Computed values

As substituting for Si at the Σ5 (210)[001] symmetric tilt grain boundary in diamond-cubic Si, q = 0, areal solute density of 1 per 0.99 nm²; r2SCAN (remark: not checked against measurements; a carrier is delocalized, so it depends on the cell's size); lowest segregation energy, referenced to a substitutional site in bulk Si (negative values favour segregation): -0.11 eV